formula; system; method; remark; Rice-Wang change in the work of separation per solute atom (negative if embrittling) (solute at its most stable site on either fracture surface) [eV]; change in the work of separation per area (solute at its most stable site on either fracture surface) [J/m²]
gallium at the Σ17 (530)[001] symmetric tilt boundary of bcc Mo; one solute atom per 0.87 nm²; r2SCAN; only its sign was checked against measurements; -1.32; -0.24